formula; symmetry; case; functional; remark; transition level above valence band (0/-1) [eV]; transition level below conduction band (0/-1) [eV]
monoclinic HfO2; P21/c; interstitial Li, net spin 1 μB at charge 0 and 0 μB at charge -1; DD-r²SCAN; one charge is never the lowest (negative U); 5.97; 0.61
wurtzite CdSe; P63mc; interstitial H; r²SCAN+rVV10 with HSE06 band edges; "spin-orbit coupling matters here, and is left out; a charge may not be stable"; 1.58; 0.01